Computed values

Task: estimate the DFT (r2SCAN) result for a neutral calcium interstitial (Ca_i) in BaCaGa in P4/nmm, no. 129 (supercell size: 24 atoms).
Answer: maximum host-atom displacement Δr_max 0.495 Å

Task: estimate the DFT (r2SCAN) result for rhodium-site iron (Fe_Rh) (11-fold site) in NbRh5Si in P4/mmm, no. 123 (1/20 substitution).
Answer: a 3.904 Å, unit-cell edge length c 6.638 Å, average nearest-neighbor distance at the 11-coordinate dopant site 2.677 Å and relative change in volume per atom -0.068 %

Q: What does M06-SX give for tellurium-site bismuth (Bi_Te) (site 3 of 3) in 1T'-tantalum ditelluride (1/18 substitution)?
A: The near-Fermi-level density of states (DOS, window half-width ≈ 0.4 eV) is 0.273 states/eV per atom.

Task: estimate the hybrid DFT (HSE06) result for a neutral Ni vacancy in NiAgAl3 in R3m (35-atom cell).
Answer: near-Fermi-level density of states (DOS, window half-width ≈ 0.4 eV) 0.357 states/eV per atom

Q: What does HISS+SOC give for a sheet of ThNI?
A: The CBM depth below vacuum is 2.48 eV.

Task: estimate the DFT (PBEsol) result for the (010) surface of SnZnO2 in Pm (5.1 Å film).
Answer: CBM depth below vacuum 3.66 eV

Task: estimate the DFT (r2SCAN) result for Ti3Nb2Al2C3 in R-3m.
Answer: near-Fermi-level density of states (DOS, window half-width ≈ 0.4 eV) 0.336 states/eV per atom

Task: estimate the PET-OMat-S (machine-learned potential) result for the (10-11) facet of Mg4Zn3 in P6_3/m, no. 176 (7.7 Å thick film).
Answer: surface energy σ 0.68 J/m2

Q: What does MGGAC give for a slab model of the (10-10) surface of Mo2Zn (~12 Å thick ({211} of the parent cubic lattice), outermost Mo replaced by Al)?
A: The near-Fermi-level density of states (DOS, window half-width ≈ 0.2 eV) is 0.307 states/eV per atom.

Task: estimate the rVV10 result for an atomically thin sheet of VSe2 (vanadium diselenide) in P6_3/mmc, no. 194 (1 layer thick).
Answer: formation energy per atom -0.54 eV per atom

Q: What does hybrid DFT (HSE06) give for the (100) facet of Na2ZnSiSe4 in I-4, no. 82 (10.0 Å thick film)?
A: The CBM depth below vacuum is 3.11 eV.

Q: What does DFT (r2SCAN) give for nickel-site cobalt (Co_Ni) in Ba3CaNi in R-3m, no. 166 (1/7 substitution)?
A: The substitutional energy is 1.27 eV.

Task: estimate the hybrid DFT (HSE06) result for Ga6PAs5 in C2, no. 5.
Answer: average distance between As and its 4 nearest neighbours 2.457 Å

Task: estimate the DFT-LDA result for phosphorus-site germanium (Ge_P) (site 4 of 4) in In2GaBP4 in Pm, no. 6 (1/16 substitution).
Answer: substitutional energy 0.32 eV

Task: estimate the WC result for a neutral aluminum vacancy defect (v_Al) (next to 3 As and 3 P) in GaAl6P3As4 in P-1, no. 2 (28-atom cell, chemical potentials of the pure elements) (remark: doubtful: it includes the strain energy of another functional's geometry).
Answer: E_f 1.84 eV

Task: estimate the DFT (r2SCAN) result for Ag substituting for Pd in Pd2NiZn in Fm-3m (1 in 16) (remark: doubtful: the cells may be in different spin or electronic states, so their differences needn't come from the stated change).
Answer: near-Fermi-level density of states (DOS, window half-width ≈ 0.4 eV) 0.653 states/eV per atom, spin polarization ratio near the Fermi energy -63.03 %, total magnetic moment per cell 6.669 Bohr magnetons and highest spin moment of any atom 0.851 Bohr magnetons

Task: estimate the hybrid DFT (HSE06) result for a neutral tellurium vacancy defect (v_Te) (site 4 of 4) in ordered Cd0.4Hg0.6S0.2Te0.8 in Cm, no. 8 (30-atom cell, chemical potentials of the pure elements).
Answer: E_f 1.25 eV

Q: What does PET-OMat-S (machine-learned potential) give for ScZrSnC in P6_3mc, no. 186?
A: The bulk modulus K is 104 GPa.

Q: What does r2SCAN+D3(BJ) give for the (100) facet of Ti2ZnSn in I4/mmm, no. 139 (8.0 Å thick film)?
A: The workfunction is 4.11 eV.

Q: What does HSE12s give for the (001) facet of Y2FeC2 in C2/m, no. 12 (22.5 Å thick film) (remark: doubtful)?
A: The workfunction is 2.29 eV.

Q: What does MS0 give for a neutral O interstitial in Nb4B2SnGe in P-6m2 (32-atom cell)?
A: The near-Fermi-level density of states (DOS, window half-width ≈ 0.4 eV) is 0.424 states/eV per atom.

Task: estimate the hybrid DFT (HSE06) result for a slab model of the (001) surface of Hf2PtAu (roughly 13 angstroms thick, using the ordered phase's crystallographic axes, outermost hafnium atoms replaced by zirconium).
Answer: calculated bandgap 0.00 eV

Q: What does DFT (r2SCAN) give for a neutral P-on-Ga antisite (site 3 of 7) in Ga7AlP7As in Cm (32-atom cell, from the pure elements) (remark: doubtful)?
A: The E_f is 3.02 eV.

Task: estimate the r2SCAN+rVV10 result for the (10-10) surface of Zr3O in R-3c (8.1 Å film).
Answer: near-Fermi-level density of states (DOS, window half-width ≈ 0.2 eV) 0.631 states/eV per atom

Task: estimate the HISS result for the (100) facet of LaCoSb2 in P4/nmm, no. 129 (6.5 Å thick film).
Answer: net magnetic moment μ 0.54 μB/atom

Task: estimate the WC result for the (110) facet of ordered InP0.5As0.5 in P4/mmm, no. 123 (13.9 Å thick film).
Answer: near-Fermi-level density of states (DOS, window half-width ≈ 0.2 eV) 0.661 states/eV per atom

Q: What does mTASK give for a neutral arsenic vacancy defect (v_As) (site 5 of 5) in Ga3Al3As5Sb in Pm, no. 6 (supercell size: 24 atoms)?
A: The calculated occupied-unoccupied gap is 0.000 eV.

Task: estimate the hybrid DFT (HSE06) result for a neutral Mg vacancy in Ca3MgO4 in Pmmm (32-atom cell).
Answer: calculated largest gap near E_F 4.794 eV, calculated occupied-unoccupied gap 0.189 eV, total magnetic moment per cell 2 Bohr magnetons and highest spin moment of any atom 0.418 Bohr magnetons

Q: What does DFT-LDA give for iodine-site tellurium (Te_I) (site 2 of 4) in MoI3 (molybdenum triiodide) in Pmmn, no. 59 (1/24 substitution)?
A: The total magnetic moment per cell is 1 Bohr magnetons.

Q: What does HISS give for the (100) facet of SrRuPF in P4/nmm, no. 129 (4.0 Å thick film)?
A: The calculated lowest direct bandgap is 0.693 eV.

Task: estimate the hybrid DFT (HSE06) result for the (010) facet of VHf3NbC5 in Imm2, no. 44 (6.7 Å thick film).
Answer: workfunction 3.65 eV

Q: What does PET-OMat-S (machine-learned potential) give for a neutral B interstitial in Zr4RhCo in I422 (24-atom cell, from the pure elements)?
A: The E_f is -0.01 eV.